protolytic elimination of H2 from GeH2(OCH3)2 + CH3OH to form GeH(OCH3)3 in the gas phase by PBE0-D3(BJ)//ωB97X-D3(BJ) (remark: the same calculation in ωB97M-V missed its lab check on activation energies) → ΔH‡ (298 K, singlet path, vs. separated reactants) 128.6 kJ mol⁻¹
the gas-phase ligand exchange GeH2Cl2 + AlH3 → GeH3Cl + AlH2Cl by r2SCAN-D4//ωB97X-D3(BJ) (remark: not checked against measurements) → ΔH‡ (298 K, singlet path, vs. separated reactants) -26.9 kJ mol⁻¹
bimolecular gas-phase exchange YCl3 + SiH2I2 → YCl2I + SiH2ClI by PBE0-D3(BJ)//ωB97X-D3(BJ) (remark: not checked against measurements) → ΔH‡ (298 K, singlet path, vs. separated reactants) 1.6 kJ mol⁻¹
gas-phase oxidative addition Rh(hfac)(CO) + N2H4 → Rh(hfac)(NH2)2(CO), hfac: hexafluoroacetylacetonate by PBE0-D3(BJ)//ωB97X-D3(BJ) (remark: the same calculation in ωB97M-V missed its lab check on activation energies; spin-contaminated) → ΔH‡ (298 K, singlet path, vs. separated reactants) 19.8 kJ mol⁻¹